When PdNiGeSi [Pmn21] (-2% biaxial strain in the (001) plane) is calculated with DFT (PBEsol), the distance from nickel to the furthest atom in its first coordination sphere is 2.865 angstrom and the strain perpendicular to the (001) plane is 2.259 %.
We ran r2SCAN meta-GGA on NiPdGe$_2$ [Pmn2$_1$] (-3% biaxial strain in the (001) plane) and found that its distance from nickel to the furthest atom in its first coordination sphere is 2.962 angstrom and its strain perpendicular to the (001) plane is 3.591 %.
When CoNiCu$_2$ [Imm2] (-1.5% uniaxial strain along [001]) is calculated with DFT (PBEsol), the distance from nickel to the furthest atom in its first coordination sphere is 2.520 angstrom and the mean strain normal to the load axis is 0.500 %.
We ran DFT (PBEsol) on Co$_3$NiSi$_8$ [Cmmm] and found that its distance from nickel to the furthest atom in its first coordination sphere is 2.332 angstrom.
We ran DFT (PBEsol) on Fe4PtPdNi2 [Pmm2] and found that its distance from nickel to the furthest atom in its first coordination sphere is 2.594 angstrom.
When NiAl$_2$ [Immm] (-1.6% biaxial strain in the (001) plane) is calculated with DFT (PBE), the distance from nickel to the furthest atom in its first coordination sphere is 2.804 angstrom and the strain perpendicular to the (001) plane is 2.090 %.
When Ti$_2$PtNiSi$_2$ [Pmn2$_1$] (-1.5% biaxial strain in the (010) plane) is calculated with DFT (PBEsol), the distance from nickel to the furthest atom in its first coordination sphere is 2.884 angstrom and the strain perpendicular to the (010) plane is 1.318 %.
We ran DFT-LDA on CoPt$_7$Ni$_6$ [C2/m] (+1.5% uniaxial strain along [001]) and found that its distance from nickel to the furthest atom in its first coordination sphere is 2.688 angstrom and its mean strain normal to the load axis is -0.550 %.
When PtNi$_3$Si$_4$ [Pm] (+1.2% biaxial strain in the (010) plane) is calculated with DFT (PBE), the distance from nickel to the furthest atom in its first coordination sphere is 2.810 angstrom and the strain perpendicular to the (010) plane is -1.419 %.
We ran DFT (PBEsol) on NiAuSn$_8$ [C222] and found that its distance from nickel to the furthest atom in its first coordination sphere is 2.698 angstrom.
When Ni$_3$Sn$_2$Bi$_2$ [Cm] (-1% uniaxial strain along [100]) is calculated with DFT (PBE), the distance from nickel to the furthest atom in its first coordination sphere is 3.141 angstrom and the mean strain normal to the load axis is 0.273 %.
We ran DFT (PBEsol) on Fe$_3$PtNi$_8$ [Pmmm] (+1.5% biaxial strain in the (100) plane) and found that its distance from nickel to the furthest atom in its first coordination sphere is 2.605 angstrom and its strain perpendicular to the (100) plane is -1.758 %.
When NiPt [P2] (-1.6% uniaxial strain along [001]) is calculated with DFT (PBE), the distance from nickel to the furthest atom in its first coordination sphere is 2.791 angstrom and the mean strain normal to the load axis is 0.509 %.
We ran DFT (PBEsol) on Ti$_2$WNiSi$_4$ [Pm] (-2% biaxial strain in the (100) plane) and found that its distance from nickel to the furthest atom in its first coordination sphere is 2.955 angstrom and its strain perpendicular to the (100) plane is 2.725 %.
We ran DFT (PBE) on Fe2PtNi5 [Pmmm] and found that its distance from nickel to the furthest atom in its first coordination sphere is 2.609 angstrom.
We ran DFT (PBE) on wilkmanite (Ni3Se4) [C2/m] (+3% biaxial strain in the (010) plane) and found that its distance from nickel to the furthest atom in its first coordination sphere is 2.750 angstrom and its strain perpendicular to the (010) plane is -2.573 %.